First-principles data

1. Nb3Ta4 (10-17) (space group R-3m, No. 166): r2SCAN meta-GGA electron work function 4.71 eV
2. GeIrTi (110) (space group Ima2, No. 46): DFT (PBEsol) electron work function 4.34 eV